Calculated properties

* Pt2 Sc1 Zn1 (space group P4/mmm), (110) slab, 4.7 Å thick layer: GGA-PBEsol work function 4.20 eV
* B2 Cd3 O6 (space group P-1), neutral cadmium vacancy (site 3 of 3), periodic cell with 44 atoms: HSE calculated widest gap near the Fermi level 2.442 eV, calculated gap between filled and empty levels 0.103 eV, net spin moment of the cell 2 μB, largest spin moment on one atom 0.472 μB
* Au2 Pd1 Zn2 (space group R-3m), (10-11) slab, 10.8 Å thick layer: r2SCAN+SOC density of states within about 0.2 eV of the Fermi level 0.197 states/eV per atom
* PtPd8As2 (space group C2/m): MACE-MPA-0 (machine-learned potential) shear modulus (Hill average) 31.87 GPa, Young's modulus (Hill average) 89.12 GPa, Poisson's ratio (Hill average) 0.398, longitudinal speed of sound in a polycrystal 4.044 km/s, transverse speed of sound in a polycrystal 1.663 km/s, elastic Debye temperature 223.9 K